Q: What does PBE give for CaMn2Ge2 (I4/mmm) (species: N2)?
A: The −ΔE_rxn for N₂ uptake is 1.90 eV per molecule and the relative mass taken up as N₂ in the first step is 1.6 %.